Calculated properties

Q: What does optB88-vdW give for LuSc2F9 [R-3] (remark: doubtful: it includes the strain energy of another functional's geometry)?
A: The formation energy referenced to the P-3m1 phases of LuF3 and ScF3 is 3.147 meV/atom.